DFT results

We ran PBE+D3(BJ) on a 2D sheet of ordered W$_{0.5}$Mo$_{0.5}$SSe (Cm) (1-layer slab) and found that its cleavage energy E$_{cl}$ is 0.53 J/m². We ran PBE+D3(BJ) on a 2D sheet of ordered SnS$_{0.5}$Se$_{1.5}$ (Pm) (2 layers thick) and found that its cleavage energy E$_{cl}$ is 0.36 J/m².